Computed values

- Ba1 O8 Ru1 V2 in P3̄m1, #164: DFT-PBEsol aggregate shear-wave velocity VS 2.610 km s⁻¹, θD from elastic constants 350.5 K
- InGa2P3 in P3m1, neutral H interstitial, 36-atom cell: DFT-r2SCAN (remark: doubtful) net spin magnetic moment per cell 0.251 μ_B, largest local spin magnetic moment μ_spin 0.044 μ_B
- Ir1 Mg2 Zn2(001) surface in C2/c, #15, 6.6 Å film: DFT-r2SCAN mean nearest-neighbour distance 2.567 angstrom, distance between the top and bottom atomic planes of the slab 5.212 angstrom, smallest interatomic separation 2.433 angstrom
- As4 Ca3 Pd2(110) surface in C2/m, #12, 8.1 Å film: optB88-vdW density of states within about 0.2 eV of the Fermi energy 0.380 states/eV per atom